{"formula": "tetragonal AgAuCu2", "sg": "I4/mmm", "xc": "MVS", "mean density of states in a window of roughly ±0.2 eV centred on EF [states/eV per atom]": 0.273, "average vF [10⁵ m/s]": 11.99}